First-principles data

When tetragonal XeF$_{2}$ (xenon(II) fluoride) in I4/mmm (uniaxial strain ε = +0.75% along [001]) is calculated with r2SCAN+rVV10, the mean electron effective mass is 1.61 electron masses.

When orthorhombic SiI$_{3}$At in Pmn2$_{1}$ (external pressure of 6 GPa) is calculated with rev-vdW-DF2, the mean electron effective mass is 0.40 electron masses.

We ran mBJ on gamma-dinickel orthosilicate (uniaxial strain ε = -1.5% along [111]) and found that its mean electron effective mass is 1.90 electron masses.

When monoclinic C$_{5}$FeO$_{5}$ in C2/c (under biaxial strain of +1.2% in the (100) plane) is calculated with HSE06+D3, the mean electron effective mass is 2.80 electron masses.

When orthorhombic Au$_{2}$GeSe$_{3}$ in Cmc2$_{1}$ is calculated with r2SCAN+D3(BJ), the mean electron effective mass is 0.34 electron masses.

We ran vdW-DF-cx on trigonal PoAsBr in P3m1 (remark: doubtful: the gap is so narrow that the bands may be inverted) and found that its mean electron effective mass is 0.11 electron masses.

When orthorhombic C$_{6}$H$_{2}$Br$_{2}$N$_{2}$O in P2$_{1}$2$_{1}$2$_{1}$ (external pressure of 1 GPa) is calculated with DFT-LDA, the mean electron effective mass is 3.59 electron masses.

We ran rev-vdW-DF2 on monoclinic Se$_{2}$S in P2$_{1}$ (under biaxial strain of -3.6% in the (001) plane) (remark: doubtful: it relaxed to a cell whose proportions differ from the given one's by over 8%) and found that its mean electron effective mass is 0.31 electron masses.